r²SCAN on HSE06 geometries run on wurtzite AlN (space group P63mc), Ge on Al's site next to Hf on Al's site, charge +1, spin 1/2, about C1 symmetry, nucleus: N with 3 Al at 1.89 to 1.92 Å and 1 Ge at 1.91 Å, 1.91 Å from the atom with the most spin (remark: this charge is never the stable one) finished: ¹⁴N nuclear quadrupole coupling constant = 1.77 MHz, net spin within the atom's Voronoi cell = 0.107 electrons
r²SCAN on HSE06 geometries run on gallium nitride (GaN), Sr incorporated on the Ga sublattice (SrGa), charge 0, spin 1/2, about Cs symmetry, nucleus: N with 3 Ga at 1.96 to 1.98 Å and 1 Sr at 2.32 Å, with the most spin finished: ¹⁴N nuclear quadrupole coupling constant = 3.02 MHz, net spin within the atom's Voronoi cell = 0.701 electrons